Compound  Space group  System  observed  Functional  Result
Li6Co7Al16  Fm-3m, #225  wavelength: 633, thickness: 10  -  PBEsol, from the optical spectrum  intraband plasma energy ħω_p 2.77 eV
α-GaAsO4  -  -  -  r²SCAN+rVV10  calculated electronic band gap 4.1 eV
Cs2AuSb  Cmcm  -  -  r²SCAN+rVV10  calculated electronic band gap 1.2 eV
ZrO2  Pnma, #62  -  ZrO2 (baddeleyite, P21/c): size of the birefringence = 0.07 (greatest minus least index); ZrO2 (phase not stated): refractive index = 2.1 (at 633 nm)  r²SCAN, of the electrons alone, at long wavelengths  RI 2.180; birefringence magnitude 0.108